1. LiScIrSb (F-43m): vdW-DF3-opt2 conduction-band effective mass 0.51 m₀
2. LaY3PtCu3 (Pmm2, No. 25): r2SCAN meta-GGA density of states within about 0.4 eV of the Fermi energy 0.749 states/eV per atom, polycrystalline shear modulus in the Voigt-Reuss-Hill approximation 20.27 GPa, Young's modulus (Voigt–Reuss–Hill average) 55.61 GPa, E_mix (ref. Y4PtCu3 and La4PtCu3, both Pmm2) 9.383 meV per atom, Poisson's ratio νH in the Hill approximation 0.372, longitudinal acoustic velocity (polycrystalline average) 3.695 km s⁻¹
3. Ni3In4 (001) surface (C2/m, No. 12), 9.8-Å-thick slab: GGA-PBEsol surface energy σ 1.10 J m-2
4. SrAg5In (100) surface (I-4m2, No. 119), 10.8-Å-thick slab: HSE06 hybrid DFT (remark: doubtful: it includes the strain energy of another functional's geometry) surface energy σ 0.73 J m-2
5. MgCdZnSe3 (Imm2): PET-OMat-S (machine-learned potential) V/N 26.7 A^3/atom
6. Ga2Al3As3Sb2 (100) surface (Imm2, No. 44), 8.3-Å-thick slab: HLE17 ionization potential (IP) 6.03 eV
7. SC16 gallium arsenide (Pa-3, No. 205), P substitutional on As, 1 in every 16 substituted: revTPSS calculated gap between the highest occupied and lowest unoccupied levels 0.000 eV
8. CdZn5SSe5 (Cm, No. 8): HSE06 hybrid DFT cell length a 15.03 angstrom, unit-cell parameter b 4.035 angstrom, lattice parameter c 9.656 angstrom
9. LaNiAu2 (010) surface (Cmcm, No. 63), 14.6-Å-thick slab: r2SCAN+rVV10 calculated energy band gap 0.00 eV
10. YZr2N3 (P-3m1, No. 164): GGA-PBEsol bulk modulus B0 235 GPa
11. Sr3In7Ga4 (P-1, No. 2): r2SCAN+rVV10 density of states within about 0.4 eV of the Fermi energy 0.322 states/eV per atom
12. SrPdAuGa2 (Cmme), Cu substituting for Pd, 1 in 6: GGA-PBEsol cell length a 6.296 angstrom, unit-cell parameter b 6.269 angstrom, lattice parameter c 10.22 angstrom, mean distance between the dopant and its 4 nearest neighbours 2.434 angstrom, relative change in volume per atom -0.172 %
13. GaBiSe2Te (P3m1, No. 156): r2SCAN+rVV10 density of states within about 0.4 eV of the Fermi energy 0.083 states/eV per atom
14. Hf2SSe3, Te substituting for Se (site 1 of 3) in a sheet, 1 in 18: r2SCAN meta-GGA cell length a 3.751 angstrom, unit-cell parameter b 6.493 angstrom, thickness excluding van der Waals radii 3.483 angstrom, mean distance between the dopant and its 3 nearest neighbours 2.896 angstrom, relative variation of the area per atom 0.462 %
15. ScZr9In2 (P4/mmm, No. 123), neutral Zr-site vacancy (site 3 of 4), 24-atom cell, chemical potentials of the pure elements: DFT-LDA (remark: doubtful: it includes the strain energy of another functional's geometry) formation enthalpy 2.17 eV
16. magnesium zirconate (11-20) surface (R-3, No. 148), 10.7-Å-thick slab: r2SCAN+SOC (remark: doubtful: it includes the strain energy of another functional's geometry) surface energy σ 1.68 J m-2